Calculated properties

r2SCAN meta-GGA predicts that Cu2AlBSe4 (#82) has a density ρ of 5.20 g/cm^3, a decomposition energy (negative if stable) of 35 meV atom⁻¹ and a cohesive energy of the solid of 3.92 eV atom⁻¹.

r2SCAN meta-GGA predicts that Na2Mg3F8 (#166) has a density ρ of 2.78 g/cm^3, a decomposition energy (negative if stable) of 43 meV atom⁻¹ and a cohesive energy of the solid of 4.65 eV atom⁻¹.

r2SCAN meta-GGA predicts that elpasolite Rb2NaYF6 (#225) has a density ρ of 3.83 g/cm^3, a decomposition energy (negative if stable) of 3 meV atom⁻¹ and a cohesive energy of the solid of 4.78 eV atom⁻¹.

r2SCAN meta-GGA gives Ba3Ni7C2 (#166) a density ρ of 7.62 g/cm^3, a decomposition energy (negative if stable) of 195 meV atom⁻¹, a cohesive energy of the solid of 4.36 eV atom⁻¹ and a N(EF) of 0.25 per eV per atom.

r2SCAN meta-GGA predicts that Al2Se2S (#44) has a density ρ of 3.32 g/cm^3, a decomposition energy (negative if stable) of 9 meV atom⁻¹ and a cohesive energy of the solid of 4.12 eV atom⁻¹.

Experiment gives RbMnF3 (Pm-3m) a density of 4.298 g/cm³ (single crystal, 298 K, X-ray lattice constant). r²SCAN+U predicts that perovskite RbMnF3 (Pm-3m) has a density ρ of 4.29 g/cm^3 and a decomposition energy (negative if stable) of -26 meV atom⁻¹.

r2SCAN meta-GGA gives W3Mn20C6 (#166) a density ρ of 9.15 g/cm^3, a decomposition energy (negative if stable) of 167 meV atom⁻¹, a cohesive energy of the solid of 4.54 eV atom⁻¹ and a N(EF) of 0.61 per eV per atom.

r²SCAN+rVV10 gives AgInTeSe (#24) a density ρ of 5.86 g/cm^3, a decomposition energy (negative if stable) of 11 meV atom⁻¹ and a cohesive energy of the solid of 3.16 eV atom⁻¹.

r2SCAN meta-GGA gives Na2CdSn (P63/mmc) a density ρ of 4.26 g/cm^3, a decomposition energy (negative if stable) of -57 meV atom⁻¹, a cohesive energy of the solid of 1.90 eV atom⁻¹ and a N(EF) of 0.06 per eV per atom.

r2SCAN meta-GGA gives Nb3Au2 (#139) a density ρ of 12.63 g/cm^3, a decomposition energy (negative if stable) of -33 meV atom⁻¹, a cohesive energy of the solid of 5.42 eV atom⁻¹ and a N(EF) of 0.68 per eV per atom.

In experiments on As (R-3m), the density is 5.72 g/cm³ (grey metallic (rhombohedral)) and the cohesive energy is 302.5 kJ/mol. r²SCAN+rVV10 gives gray As (#166) a density ρ of 5.70 g/cm^3, a decomposition energy (negative if stable) of 0 meV atom⁻¹, a cohesive energy of the solid of 3.06 eV atom⁻¹ and a N(EF) of 0.08 per eV per atom.

r2SCAN meta-GGA predicts that FeCo10B3 (Cmc21) has a density ρ of 8.40 g/cm^3, a decomposition energy (negative if stable) of 85 meV atom⁻¹, a cohesive energy of the solid of 5.11 eV atom⁻¹ and a N(EF) of 0.79 per eV per atom.

r²SCAN+rVV10 predicts that Rb2Sn2O3 (R-3m) has a density ρ of 4.76 g/cm^3, a decomposition energy (negative if stable) of -53 meV atom⁻¹ and a cohesive energy of the solid of 4.04 eV atom⁻¹.

r²SCAN+U gives Magnéli phase V9O17 a density ρ of 4.65 g/cm^3 and a decomposition energy (negative if stable) of 2 meV atom⁻¹.

r2SCAN meta-GGA gives YScS2 (R-3m) a density ρ of 4.24 g/cm^3, a decomposition energy (negative if stable) of 20 meV atom⁻¹ and a N(EF) of 0.49 per eV per atom.

When CuInS2 (I-42d) is measured, the density is 4.75 g/cm³ (chalcopyrite). r2SCAN meta-GGA predicts that roquesite (CuInS2) has a density ρ of 4.75 g/cm^3, a decomposition energy (negative if stable) of -42 meV atom⁻¹ and a cohesive energy of the solid of 3.69 eV atom⁻¹.

r2SCAN meta-GGA gives Zr4Fe4Ge7 (I4/mmm) a density ρ of 7.73 g/cm^3, a decomposition energy (negative if stable) of 0 meV atom⁻¹, a cohesive energy of the solid of 5.08 eV atom⁻¹ and a N(EF) of 0.45 per eV per atom.

r2SCAN meta-GGA predicts that Zr3N (#167) has a density ρ of 6.55 g/cm^3, a decomposition energy (negative if stable) of 13 meV atom⁻¹, a cohesive energy of the solid of 6.49 eV atom⁻¹ and a N(EF) of 0.78 per eV per atom.

In the lab, Co2TiSn (Fm-3m) shows a density of 8.49 g/cm³ (AlCu2Mn type, X-ray density). r2SCAN meta-GGA gives Heusler Co2TiSn (Fm-3m) a density ρ of 8.50 g/cm^3, a decomposition energy (negative if stable) of -68 meV atom⁻¹, a cohesive energy of the solid of 4.72 eV atom⁻¹ and a N(EF) of 0.21 per eV per atom.

r2SCAN meta-GGA predicts that MnGa6 (P21/m) has a density ρ of 6.41 g/cm^3, a decomposition energy (negative if stable) of 104 meV atom⁻¹, a cohesive energy of the solid of 2.89 eV atom⁻¹ and a N(EF) of 0.38 per eV per atom.

r²SCAN+rVV10 predicts that Ga2AlPSe3 (Cm) has a density ρ of 4.44 g/cm^3, a decomposition energy (negative if stable) of 26 meV atom⁻¹ and a cohesive energy of the solid of 3.79 eV atom⁻¹.

r2SCAN meta-GGA gives La3Co2Ga3 (#12) a density ρ of 7.06 g/cm^3, a decomposition energy (negative if stable) of 60 meV atom⁻¹, a cohesive energy of the solid of 4.18 eV atom⁻¹ and a N(EF) of 0.50 per eV per atom.

In experiments on Cr3B4 (Immm), the density is 5.8 g/cm³ (D7b, orthorhombic, calculated from the unit cell). r2SCAN meta-GGA gives Cr3B4 (#71) a density ρ of 5.77 g/cm^3, a decomposition energy (negative if stable) of 11 meV atom⁻¹, a cohesive energy of the solid of 5.41 eV atom⁻¹ and a N(EF) of 0.44 per eV per atom.

r²SCAN+rVV10 gives AlB2-type BaGa2 (P6/mmm) a density ρ of 5.39 g/cm^3, a decomposition energy (negative if stable) of -48 meV atom⁻¹, a cohesive energy of the solid of 3.34 eV atom⁻¹ and a N(EF) of 0.63 per eV per atom.